Computed values

Formula, Space group, System, Theory, Remark, Result
AuAsO3, No. 12, "(1 0 0) surface, thickness t = 9.7 Å", GGA-PBEsol, -, γ_surf 0.60 J/m^2
lithium metaniobate, No. 6, "fluorine dopant on an oxygen site (F_O) (2-fold site), 1 out of 18", GGA-PBEsol, -, substitution energy E_sub -0.67 eV
MnBaS2O8, No. 148, "neutral native manganese interstitial (Mn_i), 36 atoms per supercell, pure elements as reference", HSE06 hybrid DFT, doubtful: two programs disagree under PBEsol, formation enthalpy 2.76 eV
4H-stannic sulfide, No. 186, "silicon dopant on a tin site (Si_Sn), 1 out of 8", r2SCAN+rVV10, -, lattice parameter along the a axis 3.616 Å; c-axis length 11.95 Å; average distance from the dopant site to its 6 nearest neighbors 2.379 Å; atomic volume change ΔΩ/Ω_0 -2.393 %